Computed values

Q: What does r2SCAN+rVV10 give for Y₂ZnS₄ thiospinel?
A: The bulk modulus is 74 GPa.

Q: What does r2SCAN+U give for Nb₃V₅O₂₀ [P4/n]?
A: The shear modulus is 41 GPa and the Young's modulus E is 92 GPa.

Task: estimate the r2SCAN result for Zr₂Ru₄SnGe [R-3m].
Answer: E_f -0.65 eV/atom

Q: What does r2SCAN+rVV10 give for NaYZn₂Te₄ [P-3m1]?
A: The density ρ is 5.22 g/cc, the signed distance to the hull of all other phases (positive above) is 60 meV atom⁻¹ and the E_coh is 3.35 eV/atom.

Q: What does a model fitted to full electron-phonon transport (PBEsol, on bands fitted to HSE06's, with spin-orbit coupling) give for ScNiAs [F-43m] (carriers: holes)?
A: The optimised power factor S²σ for hole doping (directional mean, model calibrated on full matrix elements) is 36 μW/(cm K²).

Q: What does AMSET (on HSE06's bands) give for BaCeP2 [R-3m] (wavelength: 850, thickness: 1500, diameter: 20, bias: 2, gap: HSE06, bands: hse06)?
A: The μe in the photodiode is 46.5 cm2/V·s and the mobility μp of holes in the photodiode material is 44.0 cm2/V·s.

Q: What does r2SCAN give for gallium vanadate [Cmcm]?
A: The high-frequency dielectric constant ε∞ (r2SCAN) is 4.14.

Q: What does r2SCAN give for Ga₄OSe₄ [P-3m1]?
A: The atomic volume is 24.3 Å³ per atom.

Task: estimate the HSE06 result for Th3P4-type titanium(IV) nitride [I-43d].
Answer: calculated Eg^dir 1.04 eV

Q: What does r2SCAN give for γ-molybdenum monocarbide?
A: The E_f is -0.16 eV/atom.
When MoC (P-6m2) is measured, the formation enthalpy is -8.4 kJ/mol (simple hexagonal, 298 K).

Task: estimate the r2SCAN+rVV10 with the gap of HSE06, with independent particles result for Zn4Sb2Te3 [P21212].
Answer: max. principal RI (λ = 1550 nm) 3.12

Q: What does r2SCAN+rVV10 give for Dy₄MgAl₂ZrO₁₂ [P-1] (remark: 4f moments left out)?
A: The total magnetic moment per atom is 0.00 μB/atom.